DFT results

Task: estimate the HSE06 result for Mg6Si2SO (#12) (remark: doubtful: it includes the strain energy of another functional's geometry).
Answer: enthalpy of mixing ΔH_mix from the Imma end members Mg3SiO and Mg3SiS 44.62 meV/atom

Task: estimate the r2SCAN+D3(BJ)-ATM result for In9Sn2Bi (#123).
Answer: electronic density of states near the Fermi level (within about 0.4 eV) 0.479 states/eV per atom

Task: estimate the BEEF-vdW result for Ti4Rh5Al (#123) (remark: doubtful: it includes the strain energy of another functional's geometry).
Answer: formation energy from the elements -0.80 eV per atom

Q: What does r2SCAN give for Mg8YZn4 (#12)?
A: The electronic density of states near the Fermi level (within about 0.4 eV) is 0.317 states/eV per atom.